r²SCAN+rVV10 with HSE06 band edges run on RbI(100) (Fm-3m) deposited on Sr4As2O(001) (I4/mmm) finished: barrier height for holes going from RbI to Sr4As2O = -2.59 eV, barrier height for electrons going from Sr4As2O to RbI = 0.265 eV
r²SCAN+rVV10 with HSE06 band edges run on PbI2(0001) (P63mc) [4H polytype] deposited on RbLuS2(0001) (R-3m) finished: barrier height for holes going from PbI2 to RbLuS2 = -2.54 eV, barrier height for electrons going from RbLuS2 to PbI2 = -3.57 eV
r²SCAN+rVV10 with HSE06 band edges run on MgCl2(0001) (P-3m1) deposited on BeSe(110) (F-43m) finished: barrier height for holes going from MgCl2 to BeSe = -2.57 eV, barrier height for electrons going from BeSe to MgCl2 = 1.09 eV
r²SCAN+rVV10 with HSE06 band edges run on KCl(100) (Fm-3m) deposited on KI(100) (Fm-3m) finished: barrier height for holes going from KCl to KI = -1.77 eV, barrier height for electrons going from KI to KCl = 0.110 eV
r²SCAN+rVV10 with HSE06 band edges run on BaF2(111) (Fm-3m) deposited on ZrO2(111) (Fm-3m) finished: barrier height for holes going from BaF2 to ZrO2 = -2.52 eV, barrier height for electrons going from ZrO2 to BaF2 = 1.32 eV
r²SCAN+rVV10 with HSE06 band edges run on SiO2(100) (P41212) deposited on AlP(110) (F-43m) finished: barrier height for holes going from SiO2 to AlP = -3.13 eV, barrier height for electrons going from AlP to SiO2 = 2.16 eV
r²SCAN+rVV10 with HSE06 band edges run on SrHfO3(010) (Pnma) deposited on GaAs(100) (F-43m), lattice match 2 finished: barrier height for holes going from SrHfO3 to GaAs = -2.72 eV, barrier height for electrons going from GaAs to SrHfO3 = 1.72 eV
r²SCAN+rVV10 with HSE06 band edges run on Cmc21 Cs2S3(010) on Pnma CaSnO3(010) finished: barrier height for holes going from Cs2S3 to CaSnO3 = 1.47 eV, barrier height for electrons going from CaSnO3 to Cs2S3 = -0.319 eV
r²SCAN+rVV10 with HSE06 band edges run on KSmS2(0001) (R-3m) deposited on Ba3W2O9(11-23) (R-3c) (remark: 4f levels left out) finished: barrier height for holes going from KSmS2 to Ba3W2O9 = 3.18 eV, barrier height for electrons going from Ba3W2O9 to KSmS2 = 1.35 eV
r²SCAN+rVV10 with HSE06 band edges run on AlSb(110) (F-43m) deposited on GeTe(100) (Fm-3m) finished: barrier height for holes going from AlSb to GeTe = -0.410 eV, barrier height for electrons going from GeTe to AlSb = 0.863 eV
r²SCAN+rVV10 with HSE06 band edges run on Sb2Te2Se(0001) (R-3m) deposited on RbSmSe2(0001) (R-3m) (remark: 4f levels left out) finished: barrier height for holes going from Sb2Te2Se to RbSmSe2 = -0.382 eV, barrier height for electrons going from RbSmSe2 to Sb2Te2Se = -2.69 eV
r²SCAN+rVV10 with HSE06 band edges run on NaCl(110) (Fm-3m) deposited on SnO2(110) (P42/mnm) finished: barrier height for holes going from NaCl to SnO2 = 0.121 eV, barrier height for electrons going from SnO2 to NaCl = 3.95 eV